| compound | symmetry | case | theory | remark | result |
|---|---|---|---|---|---|
| cubic intermetallic Ni₃In | Pm3̄m, #221 | - | r2SCAN+SOC | - | density of states within about 0.2 eV of the Fermi level 0.714 states/eV per atom; largest spin moment on one atom 0.342 μB; largest orbital moment on one atom, in size 0.025 μB |
| cubic intermetallic CaLi₂ | Fd3̄m, #227 | keeping the CaAl₂ lattice | DFT-LDA | - | density of states within about 0.2 eV of the Fermi level 0.884 states/eV per atom |
| B2 ZrRu | Pm3̄m, #221 | - | r2SCAN-L | - | density of states within about 0.2 eV of the Fermi level 0.298 states/eV per atom; mean Fermi velocity 6.682 10⁵ m/s |
| tetragonal intermetallic LaIr₂Al₂ | I4/mmm, #139 | keeping the LaIr₂Ga₂ lattice | vdW-DF3-opt2 | - | density of states within about 0.2 eV of the Fermi level 0.510 states/eV per atom |
| orthorhombic intermetallic Ag₄Zn | Immm, #71 | - | DFT-LDA | - | density of states within about 0.2 eV of the Fermi level 0.291 states/eV per atom |
| monoclinic NbZr₂CN | C2, #5 | - | HSE12s | - | density of states within about 0.2 eV of the Fermi level 0.280 states/eV per atom |
| rhombohedral Al₂In₃P₄Sb | R3m, #160 | +1.5% isotropic strain within the (0001) plane | DFT-LDA | - | density of states within about 0.2 eV of the Fermi level 0.034 states/eV per atom |
| rhombohedral AlGaNAs | R3m, #160 | - | r2SCAN meta-GGA | - | density of states within about 0.2 eV of the Fermi level 0.100 states/eV per atom; Drude plasma energy (mean over directions) 1.843 eV; Drude plasma energy (in the basal plane) 1.958 eV; Drude plasma energy (along c) 1.587 eV; resistivity times mean free path, ρλ (mean over directions) 68.56 10⁻¹⁶ Ω m²; resistivity times mean free path, ρλ (in the basal plane) 57.50 10⁻¹⁶ Ω m² |
| orthorhombic intermetallic Mg₅TiSn₂ | C222, #21 | - | DFT (PBEsol) | - | density of states within about 0.2 eV of the Fermi level 0.619 states/eV per atom; spin polarisation near the Fermi level -3.96 %; shear modulus (Hill average) 31.12 GPa; Young's modulus (Hill average) 78.59 GPa; largest spin moment on one atom 0.700 μB; Poisson's ratio (Hill average) 0.263 |
| VZr2TiN4 | Cmmm | - | mTASK | doubtful | density of states within about 0.2 eV of the Fermi level 0.209 states/eV per atom; spin polarisation near the Fermi level -71.01 %; largest spin moment on one atom 2.382 μB |
| orthorhombic intermetallic BaPdZn₂Ga | Imm2, #44 | P = 2 GPa | DFT (PBEsol) | - | density of states within about 0.2 eV of the Fermi level 0.493 states/eV per atom |
| WCuAl | P3112 | - | WC | - | density of states within about 0.2 eV of the Fermi level 0.617 states/eV per atom |
| tetragonal intermetallic SrAg₂Al₂ | I4/mmm, #139 | - | LDA (VWN) | - | density of states within about 0.2 eV of the Fermi level 0.494 states/eV per atom |
| tetragonal scandium silver silicide (ScAg₅Si) | P4/mmm, #123 | keeping the ScPt₅Si lattice | HISS | - | density of states within about 0.2 eV of the Fermi level 0.359 states/eV per atom |
| tetragonal intermetallic MgHf₂Ti | P4/mmm, #123 | - | HSE06 hybrid DFT | - | density of states within about 0.2 eV of the Fermi level 0.582 states/eV per atom; mean Fermi velocity 2.970 10⁵ m/s |
| hexagonal intermetallic Mo₂Ru₃Ni | P6̄m2, #187 | +6.75% shear deformation between [112̄0] and [11̄00] | DFT (PBEsol) | - | density of states within about 0.2 eV of the Fermi level 1.195 states/eV per atom; largest spin moment on one atom 0.000 μB; energy relative to the unstrained cell 22.00 meV/atom; shear stress 7.436 GPa |
| tetragonal tantalum telluride (Ta₂Te) | P4/nmm, #129 | - | DFT-LDA | - | density of states within about 0.2 eV of the Fermi level 0.738 states/eV per atom |
| rhombohedral Li₂Cd₂PBi | R3m, #160 | - | HSE06 hybrid DFT | - | density of states within about 0.2 eV of the Fermi level 0.017 states/eV per atom |
| monoclinic Pt₄TeS₃ | Pm, #6 | - | DFT-LDA | - | density of states within about 0.2 eV of the Fermi level 0.472 states/eV per atom |
| tetragonal intermetallic Ba₂SrAg | P4mm, #99 | - | HSEsol+SOC | - | density of states within about 0.2 eV of the Fermi level 0.858 states/eV per atom; mean Fermi velocity 3.045 10⁵ m/s |
| Zn2Cu | P4/nmm | -3.6% biaxial strain in the (001) plane | TPSS | - | density of states within about 0.2 eV of the Fermi level 0.216 states/eV per atom |
| Au7Si | Fm-3m | - | rSCAN | - | density of states within about 0.2 eV of the Fermi level 0.265 states/eV per atom |
| cubic intermetallic CdNbCu₄ | F4̄3m, #216 | - | WC | - | density of states within about 0.2 eV of the Fermi level 0.917 states/eV per atom |
| NiAs-type NbS | P63/mmc | -1.5% biaxial strain in the (10-10) plane | DFT-LDA | - | density of states within about 0.2 eV of the Fermi level 0.608 states/eV per atom; mean Fermi velocity 5.427 10⁵ m/s; energy relative to the unstrained cell 6.534 meV/atom; mean in-plane stress, positive in tension -4.829 GPa |